compound  symmetry  case  method  result  lab value
In2GaSb3  I-4m2, No. 119  -  PBEsol+D3  bulk modulus B 48 GPa  -
CaCuP  P6_3/mmc, No. 194  +0.5% biaxial strain in the (0001) plane  r²SCAN  strain-induced change in total energy 0.452 meV atom⁻¹; mean in-plane stress σ_∥ (positive = tensile) 1.053 GPa  -
GeSb2S2Te2  R3m  -  rVV10  unit cell dimension a 4.140 Å; c 40.03 Å; ρ 5.328 g/cm^3; average nearest-neighbor distance 2.867 Å; shortest Sb–neighbor distance in the first coordination shell 2.921 Å; maximum first-shell Sb–neighbour separation r_max 3.021 Å  -
CaCdGeP2  P6_3mc, No. 186  +1% uniaxial strain along [11-20]  HSE  computed minimum direct band gap 0.510 eV  -
ordered Si0.25Ge1.75Mo  Pm, No. 6  +4.5% biaxial strain in the (001) plane  PET-OMAD-S (machine-learned potential)  strain-induced change in total energy 61.49 meV atom⁻¹; mean in-plane stress σ_∥ (positive = tensile) 13.31 GPa  -
CsAgF2  P4/mmm, No. 123  -  PET-MAD-S 1.6 (machine-learned potential)  elastic stiffness constant C44 5.40 GPa; ν_H 0.411  -
ordered Ge0.5Si0.5O2  Pmn2_1, No. 31  +2.4% biaxial strain in the (001) plane  MACE-MPA-0 (machine-learned potential)  strain-induced change in total energy 14.67 meV atom⁻¹; mean in-plane stress σ_∥ (positive = tensile) 10.85 GPa  -
body-centered cubic nickel  -  -  LDA  total magnetic moment per atom 0.39 μ_B/atom  Ni (bcc, Im-3m): saturation moment per atom = 0.52 μB (film, grown on GaAs(100), thickness up to 3.5 nm)
W4GaS8  F-43m, No. 216  +1.5% biaxial strain in the (001) plane  GGA-PBE  ρ 7.357 g/cm^3; average nearest-neighbor distance 2.354 Å; shortest S–neighbor distance in the first coordination shell 2.342 Å; maximum first-shell S–neighbour separation r_max 2.626 Å; lattice strain Δd/d_0 of the (001) planes -1.463 %  -
ordered CdS0.5Se0.5  P3m1, No. 156  +1.5% biaxial strain in the (11-20) plane  Stillinger-Weber (force field)  lowest q = 0 optical phonon frequency ν_opt (minus sign if imaginary) 83.21 cm⁻¹  -
Ge2SiC  Pmm2, No. 25  at 2.5 GPa  GGA-PBEsol  unit cell dimension a 3.514 Å; lattice parameter b 3.568 Å; c 15.50 Å; ρ 4.751 g/cm^3; average nearest-neighbor distance 2.140 Å; shortest Si–neighbor distance in the first coordination shell 2.288 Å  -
Pb2ZrSnO6  P4mm, No. 99  at 7.5 GPa  SevenNet-l3i5 (machine-learned potential)  volume 13.9 Å³ per atom  -